We ran PBEsol on Mn$_{10}$Ga$_3$Ge$_3$ (P$\bar{6}$2m, #189) and found that its cell volume per atom is 13.1 A^3/atom.

We ran r2SCAN on LaRh$_2$Al$_5$ (Immm, #71) and found that its K$_0$ is 98 GPa.

We ran HSE06 on Y$_2$MoO$_5$ (P4/m, #83) and found that its ΔH$_f$ is -3.07 eV/atom.

When the (101) surface of FeO(O2) (Imma) is calculated with r2SCAN, the specific surface energy is 0.13 J/m2.

When YCr$_2$SiC (Cmcm, #63) (double counting: fixed, bands: pbesol, kelvin: 600) is calculated with PBEsol+DMFT at 600 K with a fixed double counting, the share of the density of states projected onto magnetic ions at the poorer gap edge in dynamical mean-field theory (0 if there is no gap or a wide band sets it) is 0.00 %.

When a Na$_2$CdOF$_2$(001) slab (I4/mmm, #139) is calculated with r2SCAN+rVV10, the ionization potential is 3.68 eV.

When high-temperature yttrium borohydride is calculated with r2SCANh, the computed direct gap E$_g$^dir is 5.83 eV, the ρ$_{calc}$ is 1.34 g/cm^3 and the signed distance to the hull of all other phases (positive above) is -89 meV atom⁻¹.

When DyYbHf (P312, #149) is calculated with r2SCAN, the cell volume per atom is 29.8 A^3/atom.

We ran r2SCAN on SrZnS$_2$ (Pca2$_1$, #29) and found that its ΔH$_f$ is -1.68 eV/atom.

When FeTiSnO$_6$ (P$\bar{4}$2$_1$m, #113) is calculated with r2SCAN+U+rVV10 (remark: the magnetic order is undecided), the net magnetic moment μ is 0.00 μB/atom.

When MgMnTe$_2$ (P3m1, #156) is calculated with r2SCAN+rVV10, the net magnetic moment μ is 0.00 μB/atom.

When K$_3$RhO$_2$ (Pnma, #62) is calculated with HSE06, the computed E$_g$ is 3.25 eV.